MnNbO<sub>4</sub> (I-4m2, #119) / r2SCAN+U / interband absorption onset energy 0.76 eV / solar energy absorption of an opaque layer 78 % / daylight transmittance of a 10 nm film 84 % / width of the energy range where the principal components of Re ε differ in sign 0.00 eV / mean imaginary part of the interband dielectric function from 800 to 2500 nm 2.5
Ba<sub>2</sub>N<sub>2</sub>Te (C2/c, #15) / r2SCAN+rVV10 / electron effective mass 1.10 m₀
Ba<sub>6</sub>Au<sub>3</sub>Sb (P2<sub>1</sub>/m, #11) / r2SCAN meta-GGA / PDOS(E<sub>F</sub>) of barium 5d orbitals per eV per atom of Ba 0.64 / PDOS(E<sub>F</sub>) of gold 5d orbitals per eV per atom of Au 0.020 / PDOS(E<sub>F</sub>) of antimony 5s orbitals per eV per atom of Sb 0.020 / PDOS(E<sub>F</sub>) of antimony 5p orbitals per eV per atom of Sb 0.22
B33 HfNi (Cmcm, #63) / r2SCAN meta-GGA / average net Bader charge per Hf atom 1.49 e / average net Bader charge per Ni atom -1.49 e